Simulation summary

compound  space group  theory  volume per atom [Å³ per atom]
PtSi3Y3  No. 12  DFT-r2SCAN  20.5
Br6LiSb  No. 12  r2SCAN+rVV10  35.8